Calculations on V3PtN in Pmmm with DFT-r2SCAN yield a density of states within about 0.2 eV of the Fermi level of 0.778 states/eV per atom.

With PBEsol+SOC, we obtain for HfTaF6 in Fm-3m (remark: doubtful: a missing or small moment may come from starting with too little spin, or none) a density of states within about 0.2 eV of the Fermi level of 0.849 states/eV per atom.

With DFT-PBEsol, we obtain for BaPtP2 in P2/m a density of states within about 0.2 eV of the Fermi level of 0.107 states/eV per atom, a shear modulus (Hill average) of 39.30 GPa, a Young's modulus (Hill average) of 100.7 GPa, a Drude plasma energy (mean over directions) of 2.082 eV, a resistivity times mean free path, ρλ (mean over directions) of 72.30 10⁻¹⁶ Ω m² and a Poisson's ratio (Hill average) of 0.281.

With MS-PBEl, we obtain for Ni5AuSn2 in Amm2 a density of states within about 0.2 eV of the Fermi level of 0.586 states/eV per atom.

With optB88-vdW, we obtain for Ca2In in I4/mmm a density of states within about 0.2 eV of the Fermi level of 0.655 states/eV per atom and a mean Fermi velocity of 5.752 10⁵ m/s.

With DFT-PBEsol, we obtain for TiCo2Pt in P4/mmm (-1.5% equibiaxial strain in (001)) (remark: doubtful: the cell isn't fully relaxed) a density of states within about 0.2 eV of the Fermi level of 0.883 states/eV per atom, a mean Fermi velocity of 2.920 10⁵ m/s, a largest spin moment on one atom of 0.000 μB, an energy relative to the unstrained cell of 2.024 meV/atom and a mean in-plane stress, positive in tension of -3.888 GPa.

Calculations on In2NAs in P-4m2 (under biaxial strain of -2.4% in the (001) plane, other dimensions fixed) with PBEsol+SOC yield a density of states within about 0.2 eV of the Fermi level of 0.194 states/eV per atom and a mean Fermi velocity of 2.929 10⁵ m/s.

Calculations on AlB2-type NbB2 in P6/mmm (under +1.2% shear between [11-20] and [0001]) with MS-B86bl yield a density of states within about 0.2 eV of the Fermi level of 0.337 states/eV per atom, a mean Fermi velocity of 8.382 10⁵ m/s, an energy relative to the unstrained cell of 0.983 meV/atom and a shear stress of 2.806 GPa.

Calculations on Pt3Al in Fm-3m (using the Cu3Al cell parameters) with DFT-HSE06 yield a density of states within about 0.2 eV of the Fermi level of 0.326 states/eV per atom and a mean Fermi velocity of 6.839 10⁵ m/s.

Calculations on Ba2PtAu in Amm2 with DFT-PBEsol yield a density of states within about 0.2 eV of the Fermi level of 0.543 states/eV per atom and a mean Fermi velocity of 5.255 10⁵ m/s.

Calculations on KNa2Hg3SbP in R3m (on the lattice of KNa2Au3SbP) with BEEF-vdW yield a density of states within about 0.2 eV of the Fermi level of 0.714 states/eV per atom.

With DFT-PBEsol, we obtain for MgCu2ZnGa2 in P-3m1 a density of states within about 0.2 eV of the Fermi level of 0.266 states/eV per atom, a Drude plasma energy (mean over directions) of 7.916 eV, a Drude plasma energy (in the basal plane) of 7.770 eV, a Drude plasma energy (along c) of 8.200 eV, a resistivity times mean free path, ρλ (mean over directions) of 9.169 10⁻¹⁶ Ω m² and a resistivity times mean free path, ρλ (in the basal plane) of 9.456 10⁻¹⁶ Ω m².